Simulation summary

| Formula | Symmetry | Method | Volumetric mass density [g/cm^3] | avg. NN distance r<sub>NN</sub> [Å] | Unit cell dimension a [Å] | b-axis length [Å] | Lattice constant c [Å] | Mean separation ⟨d⟩ between silver and its 2 closest neighbors [Å] |
|---|---|---|---|---|---|---|---|---|
| CsMgAgSe<sub>2</sub> | Cmme | HSE06 | 4.492 | 2.757 | 6.479 | 14.85 | 6.501 | 2.487 |